Q: What does B3LYP-D4/C-PCM give for the third transition state in the aqueous cleavage of the Ta-O bond of TaO(OH)2-OTaO(OH)2 (a cluster model of Ta2O5) by H2O2 (keeping its O-O bond) (3 further explicit waters, etchant at 1 mol/L, a path on which the metal first binds the new group; at this point: Ta-O forms and H transfer)?
A: The Ta-O distance (bond to the leaving group) is 1.897 Å, the magnitude of the imaginary frequency is 72 cm-1, the Ta-O distance (forming bond) is 2.315 Å and the angle between the forming bond and the bond to the leaving group is 86 degrees.

Task: estimate the ωB97X-D3(BJ) result for gaseous TaO2⁺ (singlet, cation of: tantalum dioxide).
Answer: Ta-O distance (center to ligand) 1.686 Å and O-Ta-O angle 104 degrees

Task: estimate the ωB97X-D3(BJ) result for gaseous TaOBr2⁺ (singlet, cation of: dibromooxotantalum).
Answer: Ta-O distance 1.673 Å, Ta-Br distance (center to ligand) 2.356 Å, Br-Ta-Br angle 109 degrees and Br-Ta-O angle 106 degrees

Q: What does ωB97X-D3(BJ) give for gaseous TaOF3⁻ (doublet, anion of: trifluorooxotantalum)?
A: The Ta-O distance is 1.747 Å, the shortest Ta-F distance (center to ligand) is 1.938 Å, the longest Ta-F distance (center to ligand) is 1.970 Å, the smallest F-Ta-F angle is 90 degrees, the largest F-Ta-F angle is 146 degrees and the smallest F-Ta-O angle is 104 degrees.

Q: What does ωB97X-D3(BJ) give for gaseous TaOF⁻ (doublet, anion of: fluorooxotantalum)?
A: The Ta-O distance is 1.740 Å, the Ta-F distance is 1.946 Å and the F-Ta-O angle is 126 degrees.

Q: What does ωB97X-D3(BJ) give for gaseous Ta(OH)⁻ (quartet, anion of: hydroxotantalum)?
A: The Ta-O distance is 1.950 Å.

Q: What does PBE0-D3(BJ) give for gaseous Ta(OH) (remark: spin-orbit coupling is treated only roughly)?
A: The Ta-O distance (centre to ligand) is 1.808 Å, the intrinsic atomic orbital charge on the central Ta is 0.24 e and the Bader charge on the central Ta is 0.58 e.

Task: estimate the B3LYP-D4/C-PCM result for the transition state in the aqueous cleavage of the Ta-O bond of TaO(OH)2-OTaO(OH)2 (a cluster model of Ta2O5) by water (helped by NH3) (3 further explicit waters, etchant at 1 mol/L, hydrolysis; at this point: Ta-O breaks).
Answer: Ta-O distance (bond to the leaving group) 3.264 Å and magnitude of the imaginary frequency 45 cm-1

Q: What does ωB97X-D3(BJ) give for gaseous Ta(O)H⁻ (doublet, anion of: hydridooxotantalum)?
A: The Ta-O distance is 1.726 Å, the Ta-H distance is 1.840 Å and the H-Ta-O angle is 110 degrees.

Task: estimate the ωB97X-D3(BJ) result for gaseous TaOI (name: iodooxotantalum) (remark: a ground state's spin is unsure).
Answer: Ta-O distance 1.699 Å, Ta-I distance 2.630 Å and I-Ta-O angle 117 degrees

Task: estimate the B3LYP-D4/C-PCM result for the third transition state for Ta–O bond cleavage in TaO(OH)₂-OTaO(OH)₂ (Ta₂O₅ cluster model) by HF in water (3 further explicit waters, etchant at 1 mol/L, a path on which the metal first binds the new group; at this point: Ta-O breaks).
Answer: Ta-O distance (bond to the leaving group) 3.236 Å and magnitude of the imaginary frequency 51 cm-1

Task: estimate the B3LYP-D4/C-PCM result for the first transition state in the aqueous cleavage of the Ta-O bond of TaO(OH)2-OTaO(OH)2 (a cluster model of Ta2O5) by H2PO4⁻ (3 further explicit waters, etchant at 1 mol/L, a path on which the metal first binds the new group; at this point: Ta-O forms).
Answer: Ta-O distance (bond to the leaving group) 1.970 Å, magnitude of the imaginary frequency 90 cm-1, Ta-O distance (forming bond) 3.016 Å and angle between the forming bond and the bond to the leaving group 75 degrees

Q: What does B3LYP-D4/C-PCM give for the second activated complex formed as HBr splits the tantalum–oxygen bond of TaO(OH)₂-OTaO(OH)₂ (a cluster mimicking Ta₂O₅) in aqueous solution (3 further explicit waters, etchant at 1 mol/L, its parts already together, a path on which the metal first binds the new group; at this point: Ta-O breaks)?
A: The Ta-O distance (bond to the leaving group) is 3.028 Å and the magnitude of the imaginary frequency is 81 cm-1.

Q: What does B3LYP-D4/C-PCM give for the first intermediate in the aqueous cleavage of the Ta-O bond of TaO(OH)2-OTaO(OH)2 (a cluster model of Ta2O5) by HF with H3O⁺ (3 further explicit waters, etchant at 1 mol/L, its parts already together, a path on which the metal first binds the new group; at this point: with the bond whole and a new group other than water on the metal)?
A: The Ta-O distance (bond to the leaving group) is 1.946 Å, the Ta-F distance (new bond) is 1.957 Å and the angle between the new bond and the bond to the leaving group is 91 degrees.

Q: What does B3LYP-D4/C-PCM give for the second intermediate in the aqueous cleavage of the Ta-O bond of TaO(OH)2-OTaO(OH)2 (a cluster model of Ta2O5) by two HF (3 further explicit waters, etchant at 1 mol/L, its parts already together, a path on which the metal first binds the new group; at this point: with the bond whole and a new group other than water on the metal)?
A: The Ta-O distance (bond to the leaving group) is 1.995 Å.